Within DFT-r2SCAN, Sc2InN3 [Immm] is found to have a cell length a of 3.230 Å, a length of lattice vector b of 4.558 Å and a unit cell dimension c of 9.621 Å.

Within HSEsol, the (100) surface of Hg2ZnSeTe2 [Imm2] (8.8 Å film) is found to have an ionization potential of 5.57 eV.

AlSc2N3(10-10) surface [P-3m1] (10.8 Å film) was studied in DFT-PBE, where its surface energy γ equals 2.94 J/m².

The point defect Sb_Se (site 1 of 2) in Li2NaKSe2 [P4mm] (1 in 8) was studied in r2SCAN+D3(BJ) (remark: doubtful: it includes the strain energy of another functional's geometry), where its substitution energy E_sub equals 3.45 eV.

A 2D slab of SnPbI6 [R3] (1 layer) was studied in HSE06@PBE, where its ionization potential equals 6.67 eV.

In6SbAs2P3 [P31m] was studied in WC, where its G_VRH equals 26.41 GPa, its E_Hill equals 68.76 GPa, its maximum zone-centre phonon frequency ω_max of the modelled cell equals 308.9 cm-1, its mixing enthalpy with respect to P3m1 In2AsP and P3m1 In2SbP equals -0.839 meV atom⁻¹, its Poisson's ratio (Voigt–Reuss–Hill average) equals 0.302 and its empirical Vickers hardness estimate equals 3.988 GPa.

In the lab, NbSi2 (P6222) shows a work function of 4.18 eV (298 K). Within DFT-PBEsol, hexagonal niobium disilicide(0001) surface (13.1 Å film) is found to have a workfunction of 4.09 eV.

As measured, bulk TiO2 (brookite, Pbca) has a band gap of 3.2 eV. Within DFT-PBE, brookite titanium dioxide(010) surface (13.9 Å film) is found to have a calculated minimum direct band gap of 2.278 eV.

A vanadium substitutional on silicon in willemite-II silicon nitride (1 in 12) was studied in DFT-PBE, where its total spin moment ms of the cell equals 0.999 μ_B and its largest atomic spin magnetic moment equals 0.933 μ_B.

When TiS2 (P-3m1) is measured, a = 3.405, c = 5.699 Å (1T) and the density is 3.27 g/cm³ (C6). titanium disulfide [P-3m1] was studied in PBE+D3(BJ), where its cell length a equals 3.356 Å, its unit cell dimension c equals 5.513 Å, its mass density equals 3.459 g cm⁻³, its average distance from each atom to its closest neighbor equals 2.408 Å and its mean interlayer d-spacing equals 5.513 Å.

A (001) slab of NbTa2Si6 (about 13 Å thick ({0001} on the underlying hexagonal axes), with Hf for the outermost Ta) was studied in DFT-PBE, where its calculated band gap Eg equals 0.00 eV.

Within DFT-PBEsol, a 2D slab of HfSTe is found to have a cell length a of 3.736 Å and a thickness excluding van der Waals radii of 3.206 Å.